Computed values

Calculations on the band of the O-H stretch of OH bonded to Hf (the lower in wavenumber of 2 such; one mode per cell) at the reacting site after the step Hf-O-H* + Ti(OMe)4 → Hf-O-Ti(OMe)3* + MeOH (earlier: HfCl4 binds at O-H and loses Cl as HCl, then H2O replaces the grafted group's Cl with OH, releasing HCl (three times)) on α-cristobalite SiO2(101) surface with 4.9 single silanol groups per nm² (slab model with a cell area of 1.6 nm²) with GGA-PBEsol (remark: not checked against measurements; the product may have lower forms) yield a per-cell infrared absorption intensity for light polarized normal to the surface of 4.3 km/mol.